Calculated properties

At the r2SCAN level, YRuAl (space group Pbcm, No. 57) shows a states at the Fermi level per eV per atom of its element (Y 4d) of 0.59, a states at the Fermi level per eV per atom of its element (Ru 4d) of 0.65 and a states at the Fermi level per eV per atom of its element (Al 3p) of 0.49.
At the r2SCAN+rVV10 level, Ca6RuTe2 (space group P-62m) shows a log moment slope with log volume of 1.89 and a hydrostatic bulk modulus of 36.8 GPa.
At the r2SCAN level, Zr₃Rh₇Si₄ (space group C2/m, No. 12) shows a mean interband ε2 from 800 to 2500 nm of 37.
According to r2SCAN+rVV10 shifted to the HSE06 gap, BaMg₂MnTe₄ (space group Cmcm, No. 63) has a computed onset above band gap of 0.34 eV, an onset of direct absorption at 10 per μm of 2.60 eV, a direct absorption at 589 nm of 0.90 per μm and an efficiency of an ideal solar cell 0.5 μm thick by direct absorption of 18.3 %.
According to r2SCAN, La₂Pd₁₂P₇ (space group P3̄, No. 147) has a colour CIELAB (L*) of 73, a colour CIELAB (a*) of 4, a colour CIELAB (b*) of 6 and a colour CIELAB (C*) of 7.
According to r2SCAN+U, Cu2PaF8 (space group Fmm2) has an other spins edge below the valence band top of 1.32 eV and an other spins edge above the conduction band bottom of 0.78 eV.
According to r2SCAN, CuAu₅In₂ (space group Pbam, No. 55) has a mean Bader charge (Cu) of 0.35 e, a mean Bader charge (Au) of -0.42 e and a mean Bader charge (In) of 0.89 e.
According to r2SCAN, Y₆Ge₂PS₃ (space group C2/m, No. 12) has an interband ε2 (3 eV) of 7.6 and an interband ε2 (5 eV) of 7.0.
At the r2SCAN level, LiAc(CO₃)₂ (space group C2/c, No. 15) shows a hole mass (along b) of 6.0 m_e, a hole mass (at 9° from a) of 7.8 m_e and a hole mass (at 9° from the normal to the ab plane) of 13 m_e.
According to HSE06, Ga₂Se₂S (space group Cc, No. 9) has a computed least direct gap of 2.01 eV and a computed band gap with spin-orbit coupling of 1.99 eV.
At the GW (G0W0@r2SCAN) level, Bi2WO6 (space group Pca21) shows a computed least direct gap of 3.73 eV, a quasiparticle weight at valence top of 0.76, a quasiparticle weight at conduction bottom of 0.79, a computed band gap with spin-orbit coupling of 3.66 eV and a computed least direct gap with spin-orbit coupling of 3.68 eV.
According to r2SCAN, La3Ni2Sn4 (space group C2/m) has a shear modulus of 30.7 GPa, a Young's modulus of 80.5 GPa, a Poisson ratio of 0.31, a density of 7.33 g/cm³, a hydrostatic bulk modulus of 70.0 GPa and a universal anisotropy index of 1.6.
According to r2SCAN+rVV10, La₂Ru (space group C2/m, No. 12) has a colour CIELAB (L*) of 80, a colour CIELAB (a*) of -1, a colour CIELAB (b*) of 0.00 and a colour CIELAB (C*) of 1.
At the r2SCAN level, Y₂Pt₂Bi (space group P4/mbm, No. 127) shows a colour CIELAB (L*) of 82, a colour CIELAB (a*) of 1, a colour CIELAB (b*) of 7 and a colour CIELAB (C*) of 7.
According to r2SCAN, ZrPd4Sb (space group Cmmm) has a states at the Fermi level of 0.37 per eV per atom.
According to r2SCAN, Rh2ZrIn (space group I4/mmm) has a mean Bader charge (Rh) of -1.03 e, a mean Bader charge (Zr) of 1.69 e and a mean Bader charge (In) of 0.37 e.
At the r2SCAN level, Na₂PbZnF₈ (space group Cmmm, No. 65) shows a distance to the next valence band of 0.36 eV.
According to r2SCAN, BiMgTeO₆ (space group P3̄1c, No. 163) has a quadrupole coupling size (Mg) of 4.10 MHz, a highest NQR line (Mg) of 1.23 MHz, a field gradient Vzz (Te) of 3.07 ×10²¹ V/m², a field gradient's asymmetry (Te) of 0.00, a field gradient Vzz (O) of 12.7 ×10²¹ V/m² and a field gradient's asymmetry (O) of 0.73.
According to r2SCAN shifted to the HSE06 gap, Na₄MgH₆ (space group Cc, No. 9) has an onset of direct absorption at 1 per μm of 4.38 eV, a computed onset above band gap of 0.08 eV, an onset of direct absorption at 10 per μm of 5.14 eV, a direct absorption at 589 nm of 0.00 per μm and an efficiency of an ideal solar cell 0.5 μm thick by direct absorption of 0.0 %.
According to r2SCAN+U, Li₂V₃Si₃O₁₀ (space group C2/c, No. 15) has an energy above hull of 47 meV/atom and a density of 3.50 g/cm³.
At the r2SCAN+U level, Ba₃Mn₂PuO₉ (space group P3̄m1, No. 164) shows a sizes of spin moments (with spin-orbit coupling, Mn) of 3.03 μB, a sizes of spin moments (with spin-orbit coupling, Pu) of 2.98 μB and a net spin moment (with spin-orbit coupling) of 9.86 μB per formula unit.
According to HSE06, KGaI₄ (space group P2₁/c, No. 14) has a computed band gap of 3.54 eV.
At the r2SCAN level, HfIrGe (space group P6̄2m, No. 189) shows a mean Bader charge (Hf) of 1.83 e, a mean Bader charge (Ir) of -1.73 e and a mean Bader charge (Ge) of -0.09 e.
At the HSE06 level, CsRbV2O6 (space group C2/c) shows a computed band gap of 4.51 eV.